Calculated properties

Formula	Symmetry	System	Theory	Result
ZrPd2Co	P4/mmm	-	DFT (PBEsol)	elastic constant C12 151.9 GPa; elastic constant C13 141.7 GPa; elastic constant C33 310.3 GPa; elastic constant C44 112.7 GPa; largest spin moment on one atom 0.821 μB; magnetocrystalline anisotropy (positive for an easy axis) -0.027 meV/atom
ordered Ga0.625Al0.375As	R3m	-	DFT (r2SCAN)	mean electron effective mass 0.08 m_e
Nb3Al	P4/mmm	-	WC	density of states within about 0.2 eV of the Fermi level 0.666 states/eV per atom
Na2CdBr4	Cmmm	uniaxially strained by -1.5% along [001]	DFT (PBEsol)	mean electron effective mass 0.35 m_e
TiIr5	F-43m	-	HSEsol	density of states within about 0.2 eV of the Fermi level 0.821 states/eV per atom
Pb3MgSe4	R-3m	uniaxially strained by +0.75% along [1-100]	PET-OMAD-S (machine-learned potential)	volume 26.4 Å³/atom
InSeCl7	P1	-	GW (G0W0 from r2SCAN)	calculated band gap 5.31 eV
ZrV2C	Cmcm	-1.2% biaxial strain in the (010) plane	DFT (PBEsol)	density of states within about 0.2 eV of the Fermi level 0.741 states/eV per atom; energy relative to the unstrained cell 4.826 meV/atom; mean in-plane stress, positive in tension -5.071 GPa